With PBEsol, we obtain for Hf2VN3 (P2/m) (+2.4% biaxial strain in the (001) plane) a longest distance from Hf to its first shell of neighbours of 2.309 Å and a strain normal to the (001) plane of -1.846 %.

With PBEsol, we obtain for ordered Hf$_{0.5}$Ti$_{0.5}$Ge (No. 51) (+3% biaxial strain in the (001) plane) a longest distance from Hf to its first shell of neighbours of 2.993 Å and a strain normal to the (001) plane of -4.341 %.

Calculations on Hf$_{2}$Zr$_{3}$Ti$_{3}$Si$_{8}$ (No. 25) (at 3 GPa) with r2SCAN yield a longest distance from Hf to its first shell of neighbours of 3.279 Å and a change in volume of -2.461 %.

With PBEsol, we obtain for HfV3Si8 (Amm2) (-0.75% uniaxial strain along [001]) a longest distance from Hf to its first shell of neighbours of 2.828 Å and a mean transverse strain of 0.211 %.

Calculations on ordered Hf$_{0.5}$Ti$_{0.5}$O$_{2}$ (No. 11) (+2.4% uniaxial strain along [010]) with PBEsol yield a longest distance from Hf to its first shell of neighbours of 2.296 Å and a mean transverse strain of -0.516 %.

Calculations on SnHfSiO$_{6}$ (No. 3) (-2% biaxial strain in the (001) plane) with PBE yield a longest distance from Hf to its first shell of neighbours of 1.938 Å and a strain normal to the (001) plane of 2.275 %.

Calculations on HfTaNb2N4 (P2/m) (at 10 GPa) with r2SCAN yield a longest distance from Hf to its first shell of neighbours of 2.179 Å and a change in volume of -2.947 %.

With PBE, we obtain for monoclinic HfO2 (P21/c) (-2% biaxial strain in the (001) plane) a longest distance from Hf to its first shell of neighbours of 2.285 Å and a strain normal to the (001) plane of 1.925 %.